| formula | symmetry | system | functional | result |
|---|---|---|---|---|
| Hf2Se3Te | #12 | Sb dopant on a Te site (Sb_Te), 1 in every 4 substituted | HSE06+D3(BJ) | density of states within about 0.4 eV of the Fermi energy 0.126 states/eV per atom |
| HfPd2Cu | #59 | Nb dopant on a Hf site (Nb_Hf), 1 in every 8 substituted | MS-B86bl | density of states within about 0.4 eV of the Fermi energy 0.410 states/eV per atom |
| Sc2GeS | #166 | As dopant on a S site (As_S), 1 in every 7 substituted | N12-SX | density of states within about 0.4 eV of the Fermi energy 0.236 states/eV per atom |
| MgScPd6 | #123 | - | SCAN | density of states within about 0.4 eV of the Fermi energy 0.793 states/eV per atom |
| VPtGa | #63 | neutral Pt vacancy defect (Va_Pt), 24 atoms per supercell | DFT-PBEsol | density of states within about 0.4 eV of the Fermi energy 0.866 states/eV per atom; total magnetic moment per cell 0.000 μ_B; largest atomic spin magnetic moment 1.163 μ_B |
| beta-Ti3Au | Pm-3n | Si substituting for Au, 1 in 8 | DFT-PBEsol | density of states within about 0.4 eV of the Fermi energy 1.047 states/eV per atom |
| TiNi4Cu | #216 | Hf dopant on a Ti site (Hf_Ti), 1 in every 4 substituted | r2SCAN+SOC | density of states within about 0.4 eV of the Fermi energy 0.688 states/eV per atom |
| molybdenum (Mo) | - | substitutional Si impurity (Si_Mo), 1 in every 32 substituted | DFT-PBEsol | density of states within about 0.4 eV of the Fermi energy 0.635 states/eV per atom |
| RuCoAl | #216 | - | HSE12s | density of states within about 0.4 eV of the Fermi energy 0.517 states/eV per atom; spin polarisation of the electronic states near the Fermi level -49.10 %; largest atomic spin magnetic moment 2.255 μ_B |
| Ca2Rh3CuSb4 | #21 | - | DFT-r2SCAN | density of states within about 0.4 eV of the Fermi energy 0.504 states/eV per atom |
| Pd2Ni12Ge7 | P-6 | neutral Ge vacancy (site 3 of 3), 42-atom cell | DFT-PBEsol | density of states within about 0.4 eV of the Fermi energy 0.638 states/eV per atom |
| ScHf2Pt9 | #123 | neutral O at an interstitial site (O_i), 24 atoms per supercell | SOGGA | density of states within about 0.4 eV of the Fermi energy 0.451 states/eV per atom |